1. Mg6MnO8 [Fm-3m]: TM (remark: doubtful: it includes the strain energy of another functional's geometry) energy of formation -2.7 eV per atom
2. WCo5 [P-62m]: MACE-MPA-0 (machine-learned potential) energy of formation 0.0 eV per atom
3. cubic SrCaPtAu [F-43m]: PET-OMAD-S (machine-learned potential) energy of formation -0.7 eV per atom
4. tetragonal FeCoNi2Pt4 [I4/mmm]: rVV10 (remark: doubtful: it includes the strain energy of another functional's geometry) energy of formation -0.1 eV per atom